Computed values

W3Pd2 (space group I4/mmm), +1% biaxial strain in the (110) plane; DFT (PBEsol); mean density of states in a window of roughly ±0.2 eV centred on EF: 0.760 states/eV per atom; E_strain: 1.539 meV/atom; average in-plane normal stress (+ tensile, − compressive): 1.482 GPa